{"formula": "zinc-blende Si0.5Ge0.5", "case": "complex formed by H at an interstitial site and Ga on the Si site, an ordered alloy, charge -1, spin 1/2, about Cs symmetry, nucleus: H with 1 Si at 1.58 Å and 1 Ge at 1.72 Å, part of the defect, 1.58 Å from the atom with the most spin", "xc": "HSE", "remark": "this charge is never the stable one; probably depends on the cell's size", "¹H isotropic hyperfine coupling constant [MHz]": -35.1, "¹H dipolar hyperfine coupling T (A∥ = a_iso + 2T) [MHz]": 8.41, "net spin within the atom's Voronoi cell [electrons]": 0.054, "integrated s spin density inside the atomic PAW sphere [electrons]": -0.009, "l = 1 component of the spin population in the atom's PAW sphere [electrons]": 0.005}
{"formula": "boron nitride", "sg": "#216", "case": "complex formed by H at an interstitial site and H at an interstitial site, charge +1, spin 1/2, about C3v symmetry, nucleus: H with 1 N at 0.98 Å and 1 B at 1.42 Å, part of the defect, 2.73 Å from the atom with the most spin", "xc": "r2SCAN on HSE06 geometries", "remark": "this charge is never the stable one", "¹H isotropic hyperfine coupling constant [MHz]": -10.3, "¹H dipolar hyperfine coupling T (A∥ = a_iso + 2T) [MHz]": 12.0, "net spin within the atom's Voronoi cell [electrons]": 0.017}
{"formula": "cubic Y2O3", "sg": "Ia-3", "case": "N on O's site next to interstitial H, charge -1, spin 1/2, about C1 symmetry, nucleus: H with 1 N at 1.03 Å and 3 Y at 2.37 to 2.53 Å, part of the defect, 2.53 Å from the atom with the most spin", "xc": "HSE", "remark": "this charge is never the stable one", "¹H isotropic hyperfine coupling constant [MHz]": -0.39, "¹H dipolar hyperfine coupling T (A∥ = a_iso + 2T) [MHz]": 0.90, "net spin within the atom's Voronoi cell [electrons]": 0.002}
{"formula": "aluminium nitride", "case": "complex formed by H at an interstitial site and Ti on the Al site, charge -1, spin 1/2, about Cs symmetry, nucleus: H with 1 Ti at 1.73 Å and 2 Al at 1.79 Å, part of the defect, 1.73 Å from the atom with the most spin", "xc": "HSE", "¹H isotropic hyperfine coupling constant [MHz]": -22.6, "¹H dipolar hyperfine coupling T (A∥ = a_iso + 2T) [MHz]": 12.5, "net spin within the atom's Voronoi cell [electrons]": 0.039, "integrated s spin density inside the atomic PAW sphere [electrons]": -0.006, "l = 1 component of the spin population in the atom's PAW sphere [electrons]": 0.001}
{"formula": "monoclinic zirconium oxide", "case": "complex formed by H at an interstitial site and Mg on the Zr site, charge 0, spin 1/2, about C1 symmetry, nucleus: H with 1 O at 0.99 Å, 1 Mg at 2.12 Å and 1 Zr at 2.50 Å, part of the defect, 2.94 Å from the atom with the most spin", "xc": "HSE", "remark": "this charge is never the stable one", "¹H isotropic hyperfine coupling constant [MHz]": -0.55, "¹H dipolar hyperfine coupling T (A∥ = a_iso + 2T) [MHz]": 2.44, "net spin within the atom's Voronoi cell [electrons]": 0.000}
{"formula": "zircon (ZrSiO4)", "case": "complex formed by H at an interstitial site and a vacant O site, charge 0, spin 1/2, about Cs symmetry, nucleus: H with 1 Si at 1.47 Å and 1 Zr at 2.36 Å, part of the defect, 2.81 Å from the atom with the most spin", "xc": "DD-PBE0 on HSE06 geometries", "remark": "this charge is never the stable one", "¹H isotropic hyperfine coupling constant [MHz]": -4.63, "¹H dipolar hyperfine coupling T (A∥ = a_iso + 2T) [MHz]": 10.4, "net spin within the atom's Voronoi cell [electrons]": 0.140}
{"formula": "MgO", "sg": "Fm-3m", "case": "Ga on Mg's site next to interstitial H, charge +1, spin 1/2, about C4v symmetry, nucleus: H with 1 O at 1.03 Å and 1 Ga at 1.70 Å, part of the defect and with the most spin", "xc": "DD-PBE0 on HSE06 geometries", "remark": "this charge is never the stable one", "¹H isotropic hyperfine coupling constant [MHz]": 47.3, "¹H dipolar hyperfine coupling T (A∥ = a_iso + 2T) [MHz]": 45.2, "net spin within the atom's Voronoi cell [electrons]": 0.269}
{"formula": "ordered Hf0.5Zr0.5O2", "sg": "#7", "case": "complex formed by H at an interstitial site and Ta on the Hf site, polar orthorhombic phase, Hf and Zr in alternate (001) planes, charge +1, spin 1/2, about C1 symmetry, nucleus: H with 1 O at 0.98 Å, 1 Zr at 2.42 Å and 1 Hf at 2.44 Å, part of the defect, 2.74 Å from the atom with the most spin", "xc": "PBEsol on HSE06 geometries", "remark": "this charge is never the stable one", "¹H isotropic hyperfine coupling constant [MHz]": 3.95, "¹H dipolar hyperfine coupling T (A∥ = a_iso + 2T) [MHz]": 4.08, "net spin within the atom's Voronoi cell [electrons]": 0.022}